crystal & symmetry & case & method & remark & result \\
\hline
alpha-magnesium sesquicarbide(011) & - & Mg termination above C, from the bulk band edges & HSE06 & - & electron affinity χ 1.42 eV \\
hexagonal sodium beryllium arsenide NaBeAs(11-24) & No. 194 & NaBeAs termination above NaBeAs & r²SCAN & - & Δz of surface Na (positive away from the slab center) 0.15 Å; Δz of surface Be (positive away from the slab center) -0.40 Å; Δz of surface As (positive away from the slab center) 0.16 Å \\
cubic boron nitride & - & carbon-beryllium pair (C(B)–Be(B)) & r²SCAN & - & lowest total energy found for defects 3.61 Å apart minus that of the nearest pair in the 0 charge state 0.22 eV \\
Cu2ZnGeTe4 & I-42m & dilute As solute & r2SCAN+rVV10 & it replaces Te & dissolution enthalpy under solute-saturated conditions 0.45 eV; solute misfit volume -14.5 Å³ per solute atom \\
patrónite (vanadium tetrasulfide) & - & (10-1) surface plane, S (out of 3 S) termination above 2 S (out of 3 S) and S, from the bulk band edges & r2SCAN+rVV10 & - & ionisation energy 5.29 eV \\
rhombohedral MgB₉N(0001) & No. 166 & Mg termination above 3 B & r²SCAN & - & work function φ 4.95 eV \\
orthorhombic BaCaMgSbP & No. 36 & nickel incorporated on the magnesium sublattice (Ni(Mg)) & r2SCAN+rVV10 with HSE06 band edges & - & ZPL energy for hole capture by the -1 charge state 0.75 eV; dFC (hole capture, initial charge state -1) 0.18 eV; average vibrational quantum for hole capture by a center of charge -1 21 meV; Huang–Rhys factor (lower bound) for hole capture in the -1 charge state 8.5; classical hole capture barrier from the configuration coordinate diagram (initial charge -1) 0.46 eV; vertical emission energy for radiative hole capture by the -1 state 0.57 eV \\
ZnO & - & Mo migration by the interstitial mechanism, wurtzite, charge +4, unpaired electrons: 2 & RPA+ on r2SCAN's orbitals & In r2SCAN a form with the displaced host atom further from the guest, or the host further rearranged, lies up to 0.8 eV below the lowest compact form; this method missed its lab check & migration energy within the (0 0 1) plane 1.18 eV \\
ZnSnSb₁.₅As₀.₅ & No. 122 & random-alloy phase & HSE06 & - & calculated bandgap energy 0.43 eV \\
C-type yttrium(III) oxide & - & nitrogen-germanium pair (N(O)–Ge(Y)) & r²SCAN & - & lowest total energy found for defects 4.0 Å apart minus that of the nearest pair in the 0 charge state 1.11 eV; lowest total energy found for defects 4.22 Å apart minus that of the nearest pair in the 0 charge state 1.03 eV; lowest total energy found for defects 4.47 Å apart minus that of the nearest pair in the 0 charge state 1.08 eV; lowest total energy found for defects 4.49 Å apart minus that of the nearest pair in the 0 charge state 1.08 eV; lowest total energy found for defects 4.5 Å apart minus that of the nearest pair in the 0 charge state 1.10 eV; lowest total energy found for defects 4.51 Å apart minus that of the nearest pair in the 0 charge state 1.06 eV \\
Cu2HfSe3 & C2/m & Br on Se's site, site 4i at 0.42 0 0.65 & r2SCAN with HSE06 band edges & - & (1+/0) CTL above the VBM 1.21 eV; donor ionization energy (1+/0) 0.06 eV \\
alpha-quartz silicon dioxide & No. 154 & vacancy-vacancy pair (V(O)–V(O)) & PBE0 & v_O–v_O(+4) may not be converged & association energy for V(O)²⁺ + V(O)²⁺ ⇌ (V(O)–V(O))⁴⁺ (positive means attraction) 0.59 eV \\